crystal, space group, system, functional, remark, result
AlCl* on Al/Rh-terminated RhAl(110) precovered with 5.9 Cl*/nm², -, simulation cell of 1.01 nm² in the surface plane, RPBE//rev-vdW-DF2, the same calculation in rev-vdW-DF2 missed its lab check on clean surfaces; an adsorbed state may be short-lived, adsorption energy (negative if bound) -1.87 eV; change in adsorption energy from the clean surface (positive if weaker) 0.80 eV
silicon dangling bond with one oxygen and two silicon neighbors close to the interface of a HfO2/SiO2 bilayer on Si(001) (model 2), -, "0.5 Å into the Si from interface 4, the lower (001) face of Si against SiO2, total charge 0, reaction: Si• + H2 → Si-H + H", HISS, one path at one site in one model; the same calculation in HSE06 missed its lab check, reaction energy from separated reactants to separated products 0.82 eV
transition state of the gas-phase oxidative addition Rh(acac)(cod) + CH3CH2I → Rh(C2H5)(acac)(cod)I, -, "singlet path; acac: acetylacetonate, cod: 1,5-cyclooctadiene", ωB97X-D3(BJ), -, C-I distance (breaking bond) 2.51 Å; C-I Mayer bond order (breaking bond) 0.58; Rh-C distance (forming bond) 2.57 Å; Rh-C Mayer bond order (forming bond) 0.39; Rh-I distance (forming bond) 2.64 Å; Rh-I Mayer bond order (forming bond) 0.69
amorphous La2O3, -, "reaction La-O + H2O → La-OH + H-O of one molecule with one La-O bond, at one 2.34 Å bond picked as typical, with the attacked La bonded to 7 O, and the leaving O to 4 La at angles of 96°, 102° and 102° to the bond", r2SCAN on r2SCAN+rVV10 geometries, not checked against measurements; a learned potential made the glass; other bonds change too; the search is unsure in glasses with a metal, energy of the molecule beside the bond before it reacts (relative to the free gas and the empty glass) 0.43 eV
W, No. 229, "ordered alloy formed by replacing 1 out of every 16 W atoms with P, uncharged W15P ordered cell, symmetry Pm-3m, pulled along [100] under uniaxial stress", RPBE, -, true tensile stress (at 13.3% tensile strain) 22.0 GPa; true tensile stress (at 15% tensile strain) 21.6 GPa; true tensile stress (at 17.5% tensile strain) 19.8 GPa
H_i close to the Ge(001)–SiO2 boundary, -, "7.2 Å deep in the Ge from interface 2, bonds to 2 Ge at charge +1 vs. 1 Ge at charge -1", HSE06, one site in one model; shallow levels aren't counted, stable charge with the Fermi level at the VBM of Ge 1 e; stable charge with the Fermi level at the CBM of Ge -1 e
Mn in place of Ni at the Σ = 9 (221) symmetric tilt grain boundary (tilt axis [1-10]) in CsCl-type NiAl, -, "most stable site, solute coverage of 1 atom per 0.74 nm²", r²SCAN, -, shortest Mn-Al distance from the solute 2.51 Å; shortest Mn-Ni distance from the solute 2.54 Å; Bader charge of the Mn solute -0.51 e; Hirshfeld magnetic moment of the Mn solute 3.20 μB; Voronoi volume of the Mn solute 12.6 Å³
alpha-quartz GeO2, P3121, "Al on Ge's site next to a vacancy of O, in its lowest form at each charge", r²SCAN, not checked against measurements, transition level above valence band (+1/0) 2.51 eV; pressure coefficient of the transition level's height above the valence band (+1/0) 65 meV/GPa; pressure coefficient of the transition level's depth below the conduction band (+1/0) -23 meV/GPa
"cleavage of the SiF2-Si back bond (the Si-Si bond) by aqueous F⁻ and NH4⁺ on an edge of a ten-atom Si cluster capped with H, representing a Si(100) face", -, "3 more waters included explicitly, 1 mol dm⁻³ etchant with its components already associated, proceeds associatively", r2SCAN-D4/SMD//B3LYP-D4, "this method missed its lab check; no saddle was found, so a constrained structure stands in for it; in ωB97M-V/SMD it lies below a neighboring minimum, so is no barrier from that side", "Gibbs energy of the second transition state relative to the separated reactants (Si-Si breaks, 25 °C) 37.0 kJ/mol"
"adsorbate-free, TiO2-terminated (001) slab of tetragonal SrTiO3", -, "etch step CH2F2(g) → CH2F (on 1 O and 1 Ti) + F (on 1 Ti) (CH2F2 breaking its C-F bond), lateral cell area of 1.21 nm²", r2SCAN+rVV10, -, zero-point correction to the activation barrier (from the adsorbed state) -0.05 eV; zero-point correction to the transition-state energy (relative to the separated reactants) 0.00 eV; zero-point correction to the adsorption energy before reaction 0.05 eV; zero-point correction to the reaction energy (from the separated reactants to the product) 0.04 eV
beta-Ga2O3, No. 12, "Ag replacing Ga, charge +1, spin 1/2, on the Ga site with 6 O at a mean 2.00 Å, about C1 symmetry, nucleus: O with 2 Ga at 1.87 to 2.00 Å and 1 Ag at 2.00 Å, 3.23 Å from the atom with the most spin", HSE06, -, isotropic ¹⁷O hyperfine coupling a -15.1 MHz; axial ¹⁷O hyperfine coupling b (A∥ = a + 2b) -10.1 MHz; net spin on the atom (in its Voronoi cell) 0.056 electrons; net s spin on the atom (in its PAW sphere) 0.002 electrons; net p spin on the atom (in its PAW sphere) 0.049 electrons
"h-BN-like ZnO with 8.33% Cd substitution on the cation sublattice, layers constrained to be planar", -, "-2% biaxial strain relative to the wurtzite phase's (0001) plane, one Zn44Cd4O48 SQS cell", PBEsol, the same calculation in HSE06 missed its lab check, theoretical band gap (counting any defect levels) 0.62 eV
amorphous In-Ga-Zn oxide (In:Ga:Zn = 1:4:1), -, "Ga atom (neighbours O at 1.86, 1.87, 1.95 and 2.17 Å; H at 1.75 Å; nearest metal Ga at 2.93 Å; 1.75 Å from the defect) at an O vacancy holding one H (charge +1; as H on metal; the missing O was bonded to 1 In, 1 Ga and 1 Zn; nearest metals Ga at 1.9 Å, In at 2.2 Å, Zn at 2.2 Å, Ga at 3.4 Å and Ga at 3.6 Å)", LAK on r2SCAN geometries, such values missed their lab check; a learned potential made the glass, quadrupole coupling C_Q of ⁷¹Ga 22.3 MHz; field-gradient asymmetry η 0.78
the aqueous cleavage of the Ge-Ge bond of GeH3-GeH3 (a cluster model of germanium) by water (helped by NH3), -, "3 further explicit waters, etchant at 1 mol/L, direct path with no adduct", r2SCAN-D4/SMD//B3LYP-D4, this method missed its lab check; the change with temperature is unreliable; ωB97M-V's barriers for Ge and SiGe are far above those from measured etch rates, "log10 of the Eyring rate per bond in s⁻¹ (80 °C, 1 mol/L of etchant) -6.2"
a-HfO2 (6.7 F/nm²), -, "band of the antisymmetric Hf-F stretch of F bonded to two Hf (one mode per cell), lateral cell size 1.2 nm²", PBEsol, "one small patch, and a learned potential made the glass", mean length of the stretching bonds 2.121 Å
zinc blende GaP, -, "Ge replacing P, charge 0, spin 1/2, about C1 symmetry, nucleus: Ga with 3 P at 2.34 to 2.36 Å and 1 Ge at 2.52 Å, 2.52 Å from the atom with the most spin", HSE06, sensitive to the k-mesh; the isotropic part lacks core polarization, principal ⁶⁹Ga hyperfine value (smallest in size) 10.8 MHz; principal ⁶⁹Ga hyperfine value (middle in size) 12.2 MHz; principal ⁶⁹Ga hyperfine value (largest in size) 158 MHz